First-principles data

Task: estimate the MS-PBEl result for Pb4ZnSeTe4 (#8) (remark: doubtful: the gap is so narrow that the bands may be crossed or inverted).
Answer: calculated min. direct gap 0.781 eV

Q: What does vdW-DF2 give for HgGe2O5 (#2)?
A: The calculated min. direct gap is 1.340 eV.